We ran rev-vdW-DF2 on the elementary step H₂* → 2H* on Ru(101̄5) in the presence of 5.9 C₂H₅* per nm² (1.35 nm² cell) (remark: this method missed its lab check on clean surfaces' barriers; the barrier may be too high, as the path starts above the reactants' lowest state; counts from the reactant's rearranged layer; the top may be too high, as its layer is in a higher form than the reactant's; the search may have missed a lower arrangement of the layer) and found that its transition-state energy referenced to the vapour-phase reactant is 0.34 eV and its ETS(covered) − ETS(clean), both relative to the gas phase is 0.84 eV.